hexagonal Hf₂Ru₂AsP [No. 174], Si incorporated on the As sublattice (SiAs) (next to 6 Hf and 3 Ru), 1 in 6
functional: DFT (LDA)
density of states within about 0.4 eV of the Fermi energy: 0.473 states/eV per atom

ZnSnSb2, (110) film, about 9 Å thick, with P for the outermost Sb
functional: PBE+D3
E_vac − E_VBM: 4.87 eV